{"formula": "unsupported (110) thin film of polar orthorhombic HfO2 (space group Pmn21) with a thickness of 5 metal-atom layers", "case": "both surfaces with 2 × (2 F in place of one O) per 47 Å² cell each, indexed to a 3.4 Å × 5.1 Å × 3.8 Å cell", "xc": "r²SCAN+rVV10", "remark": "not checked against measurements; the k-mesh can miss a band edge", "χ (bulk CBM, two-surface average) [eV]": 4.39}
{"formula": "freestanding (100)-oriented ZrO2 thin film 6 cation layers thick, cut from the ferroelectric orthorhombic Pca2_1 phase", "case": "1 by 2 cell, nothing adsorbed on either side, c is the polar direction", "xc": "r²SCAN+rVV10", "remark": "not checked against measurements; the k-mesh can miss a band edge", "χ (bulk CBM, two-surface average) [eV]": 3.40}
{"formula": "a free-standing (100) film of 8 cation layers cut from polar orthorhombic (Pca21) Hf0.5Zr0.5O2", "case": "polar axis c, Hf and Zr in alternate planes, with 2 × (O replaced by 2 F) on each face per 26 Å² cell", "xc": "HSE06 on r²SCAN+rVV10 geometries", "remark": "not checked against measurements; the k-mesh can miss a band edge", "E_ea relative to the bulk conduction-band edge (positively polarised face) [eV]": 4.55, "E_ea relative to the bulk conduction-band edge (negatively polarised face) [eV]": 4.78}